Fe9Rh3B4 in Pm was studied in DFT-r2SCAN, where its mean Bader basin volume (Fe) equals 10.1 Å³, its mean Bader basin volume (Rh) equals 14.9 Å³ and its mean Bader basin volume (B) equals 8.2 Å³.
the Sr-Pd-Cu-Sn compound Sr2PdCu3Sn4 in P-4m2 was studied in DFT-r2SCAN, where its mean Bader basin volume (Sr) equals 19.5 Å³, its mean Bader basin volume (Pd) equals 23.1 Å³, its mean Bader basin volume (Cu) equals 18.6 Å³ and its mean Bader basin volume (Sn) equals 26.6 Å³.
the tungsten iron germanide WFeGe in F-43m was studied in DFT-r2SCAN, where its mean Bader basin volume (W) equals 15.8 Å³, its mean Bader basin volume (Fe) equals 12.2 Å³ and its mean Bader basin volume (Ge) equals 15.6 Å³.
Within DFT-r2SCAN, Ag2UO2(PO4)2 in C2/m is found to have a mean Bader basin volume (Ag) of 16.2 Å³, a mean Bader basin volume (U) of 15.5 Å³, a mean Bader basin volume (P) of 2.9 Å³ and a mean Bader basin volume (O) of 16.1 Å³.